Computed values

Task: estimate the ωB97M-V//r2SCAN+rVV10 result for the etch step (*Si)2(*SiH)SiF + H2O(g) → (*Si)(*SiH)SiF(OH) + *SiH (H2O breaking the Si-Si back bond) on silicon (100)-(2×1) with a single hydrogen on each dimer atom (cell area 1.18 nm²) (remark: not checked against measurements).
Answer: adsorption energy before reaction (negative if bound) -0.37 eV and reaction energy (from the separated reactants to the product) -0.48 eV

Q: What does rev-vdW-DF2//r2SCAN+rVV10 give for the etch step (*O)2SiF2 + HF(g) → (*O)SiF3 + *OH (HF breaking the Si-O back bond) on amorphous SiO2 with 4.1 F per nm² (at the Si that starts bonded to F at 1.56, F at 1.58, O at 1.60 and O at 1.61 Å, whose 1.61 Å bond breaks, 1.45 nm² cell) (remark: not checked against measurements; one patch of a glass that a learned potential made; one site of one small amorphous model; the surface is metastable, as it has a lower form)?
A: The adsorption energy before reaction (negative if bound) is -0.23 eV and the reaction energy (from the separated reactants to the product) is -0.31 eV.